Simulation summary

- CHCHCHCHCCC* → CCHCHCHCCC* + H* on Mo(110): rev-vdW-DF2 C–H distance in the transition state, breaking bond 1.55 Å, magnitude of the TS imaginary frequency with the slab atoms held fixed 1019 cm⁻¹, net adsorbate charge at the transition state from Bader analysis -2.67 e, zero-point energy contribution to the forward activation barrier -0.12 eV
- reaction Cu(dmap)2* → Cu(CH3N(CH3)CH2C(CH3)O)(dmap)* + H* on Al-terminated θ-CuAl2(001) precovered with 21.9 Cu per nm², 1.83 nm² cell, dmap: 1-dimethylamino-2-propoxide: rev-vdW-DF2 (remark: the layer has a lower arrangement that the search missed; the barrier may be far too high, as the path may not begin at the reactant's lowest pose; the surface itself rearranges; the layer rearranges into a lower form than its reference; the layer is metastable) C–H distance in the transition state, breaking bond 1.69 Å, magnitude of the TS imaginary frequency with the slab atoms held fixed 610 cm⁻¹, net adsorbate charge at the transition state from Bader analysis -0.58 e, zero-point energy contribution to the forward activation barrier -0.21 eV
- reaction Ru(PhEt)(chd)* + O* → Ru(cyclo[CH2CHCHCHCHCH])(PhEt)* + OH* on Ru(0001) precovered with 7.5 O per nm², 1.59 nm² cell, PhEt: ethylbenzene, chd: 1,3-cyclohexadiene: rev-vdW-DF2 C–H distance in the transition state, breaking bond 1.40 Å, TS H···O distance (bond formation) 1.21 Å, magnitude of the TS imaginary frequency with the slab atoms held fixed 1337 cm⁻¹, net adsorbate charge at the transition state from Bader analysis -0.02 e, zero-point energy contribution to the forward activation barrier -0.09 eV
- the reaction CH3CHCH2* → CH3CHCH* + H* on Al-terminated Al3Ti(110): rev-vdW-DF2 C–H distance in the transition state, breaking bond 1.53 Å, magnitude of the TS imaginary frequency with the slab atoms held fixed 739 cm⁻¹, net adsorbate charge at the transition state from Bader analysis -1.51 e, zero-point energy contribution to the forward activation barrier -0.15 eV